Simulation summary

Crystal	System	Functional	Remark	Shortest interfacial B-N bond, adsorbate B to substrate N [Å]
clean c-TaN(100) substrate, distorted, after BH3 adsorption	molecular adsorbate, areal density 0.65 nm⁻²	vdW-DF2	the thin slab distorts; the surface is metastable, as it has a lower form	1.52